First-principles data

crystal, case, method, remark, bulk in-plane stress parallel to the 5.15 Å cell axis at the film's strain (negative if compressive) [GPa], in-plane normal stress of the equally strained bulk transverse to the 5.15 Å lattice vector (positive in tension) [GPa], "magnitude of σ_xy in the identically strained bulk (x along the 5.15 Å cell edge, y in-plane) [GPa]"
isolated slab with 8 metal-atom layers built from bulk ferroelectric Pca21 HfO₂ in the (011) orientation, "clean slab at -1.5% equibiaxial strain, polar axis along [001], surfaces named for the initial (as-cut) polarization direction", r2SCAN+rVV10, not checked against measurements, -7.04, -5.90, 0.01